## 4H-SiC slab with SiO<sub>2</sub>-covered polar surfaces, Si atom (bonded to 1 H at 1.44 Å and 3 O at 1.61 to 1.64 Å; bonded to the added H; 2.6 Å into the amorphous SiO2 from the interface at the Si face (0001) of 4H-SiC) at an O vacancy with added 2 H (charge 0; 1.0 Å into the amorphous SiO2 from the interface at the Si face (0001) of 4H-SiC) in a stack
HSE06 ΔSCF results
remark: atoms' shifts narrowly missed their lab check; one small model of the interface; the frozen core made Si's shifts 12% too large in test molecules
XPS binding-energy shift of Si 2p from the same atom's defect-free value: -0.85 eV